transition-state theory on HSE06-D3(BJ)//r²SCAN+rVV10 run on Si(001)-(2×1) with SB steps lacking rebonded edge atoms and H passivation away from the reaction site, reaction GeH4(g) → GeH3* + H* (dissociative adsorption) at two neighbouring atoms of a step's edge (bare Si and bare Si), 4.73 nm² supercell (remark: r2SCAN+rVV10 missed its lab check on barriers; a spin crossing wasn't calculated) finished: log10(k/s⁻¹) from the adsorbed state at 800 °C = 10.5